Computed values

We ran r2SCAN meta-GGA on MnPtBe (I4mm) (remark: the magnetic order is undecided) and found that its largest atomic moment is 3.92 μB, its magnetisation is 1.24 T, its size of the spin polarisation at Fermi level is 40 % and its lead of parallel spins over the best other order is 0.0 meV per magnetic atom.

We ran r2SCAN+U on Rb₂FeTiO₄ (I4̄) and found that its largest atomic moment is 3.33 μB, its magnetisation is 0.00 T and its lead of parallel spins over the best other order is -3 meV per magnetic atom.

We ran r2SCAN+U on Mn2HF3 (P21/c) and found that its largest atomic moment is 4.27 μB, its magnetisation is 0.00 T and its lead of parallel spins over the best other order is -36.3 meV per magnetic atom.

When AlZrV₂O₆ (R3) is calculated with r2SCAN meta-GGA, the largest atomic moment is 1.83 μB, the magnetisation is 0.00 T and the lead of parallel spins over the best other order is -7 meV per magnetic atom.

We ran r2SCAN meta-GGA on half-Heusler MnCoSb (F-43m) and found that its largest atomic moment is 3.68 μB, its magnetisation is 0.73 T, its size of the spin polarisation at Fermi level is 68 % and its lead of parallel spins over the best other order is 9.3 meV per magnetic atom. Experiment gives it a saturation moment per atom of 1.4 μB (C1b).

When PrFeO4 (C2/c) is calculated with r2SCAN meta-GGA (remark: 4f moments left out), the largest atomic moment is 2.17 μB, the magnetisation is 0.00 T and the lead of parallel spins over the best other order is -28.6 meV per magnetic atom.

When zircon-type gadolinium orthovanadate is calculated with HSE06 hybrid DFT (remark: the magnetic order is undecided), the largest atomic moment is 6.89 μB, the magnetisation is 0.00 T and the lead of parallel spins over the best other order is -1 meV per magnetic atom.

When Y₄CON₂ (R3̄m) is calculated with GGA-PBEsol (remark: the magnetic order is undecided), the largest atomic moment is 0.29 μB, the magnetisation is 0.02 T, the size of the spin polarisation at Fermi level is 26 % and the lead of parallel spins over the best other order is 0.0 meV per magnetic atom.

When CoO₂ (cobalt(IV) oxide) (Pnma) is calculated with r2SCAN meta-GGA, the largest atomic moment is 0.61 μB, the magnetisation is 0.00 T, the size of the spin polarisation at Fermi level is 0.00 % and the lead of parallel spins over the best other order is -14 meV per magnetic atom.

When Ba₃Gd₄O₉ (R32) is calculated with r2SCAN meta-GGA (remark: the magnetic order is undecided), the largest atomic moment is 6.83 μB, the magnetisation is 0.00 T and the lead of parallel spins over the best other order is -2 meV per magnetic atom.

We ran r2SCAN meta-GGA on CrFeB8 (P21212) and found that its largest atomic moment is 0.83 μB, its magnetisation is 0.00 T, its size of the spin polarisation at Fermi level is 0.00 % and its lead of parallel spins over the best other order is -15 meV per magnetic atom.

We ran r2SCAN meta-GGA on YFeB₄ (Pbam) (remark: the magnetic order is undecided) and found that its largest atomic moment is 1.62 μB, its magnetisation is 0.00 T, its size of the spin polarisation at Fermi level is 0.00 % and its lead of parallel spins over the best other order is 0.0 meV per magnetic atom.

When Ti₄Os₃ (R3̄) is calculated with r2SCAN meta-GGA, the largest atomic moment is 1.11 μB, the magnetisation is 0.00 T, the size of the spin polarisation at Fermi level is 0.00 % and the lead of parallel spins over the best other order is -7 meV per magnetic atom.

When YAc₂RhO₇ (Cmcm) is calculated with r2SCAN meta-GGA (remark: the magnetic order is undecided), the largest atomic moment is 0.84 μB, the magnetisation is 0.15 T, the size of the spin polarisation at Fermi level is 100 % and the lead of parallel spins over the best other order is 2.9 meV per magnetic atom.

We ran r2SCAN+U on MgNiO₂ (I4₁/amd) and found that its largest atomic moment is 1.66 μB, its magnetisation is 0.00 T and its lead of parallel spins over the best other order is -86 meV per magnetic atom.

When Gd₅Sc₃O₁₂ (I2₁2₁2₁) is calculated with r2SCAN meta-GGA, the largest atomic moment is 6.84 μB, the magnetisation is 0.29 T and the lead of parallel spins over the best other order is -4 meV per magnetic atom.